Ti(CH<sub>3</sub>NCH<sub>2</sub>)(N(CH<sub>3</sub>)<sub>2</sub>)Cl<sub>2</sub> at the Si/Ti-terminated Ti<sub>5</sub>Si<sub>3</sub>(0001) surface was studied in RPBE//rev-vdW-DF2 (remark: the same calculation in rev-vdW-DF2 missed its lab check; the program warned about an electronic state; some starts fell apart, so it may be short-lived), where its formation energy (against Ti(s), CH4(g), NH3(g), HCl(g) and H2(g)) equals 0.13 eV. Within r²SCAN, an O vacancy near where SiO<sub>2</sub> meets the (1-100) face of 4H-SiC (0.4 Å into the amorphous SiO2 from interface 1, at a site bonded to 2 Si, Fermi level at the VBM of 4H-SiC, against O2 molecules) (remark: one site in one model; not checked against measurements) is found to have a formation energy (charge +2) of 5.50 eV, a formation energy (charge +1) of 5.68 eV and a formation energy (charge 0) of 5.49 eV.